r2SCAN+rVV10 predicts that KPb12MoS14 [P1] has an energy relative to competing phases of 41 meV/atom.
r2SCAN meta-GGA predicts that Ba5AcZn2Ta4O18 [P2/m] has an energy relative to competing phases of 47 meV/atom and a density of states at the Fermi energy of 0.29 per eV per atom.
r2SCAN+U gives Fe8TiO14 [R3] an energy relative to competing phases of 26 meV/atom.
r2SCAN+rVV10 predicts that CuHfF7 [P2_1] has an energy relative to competing phases of 46 meV/atom.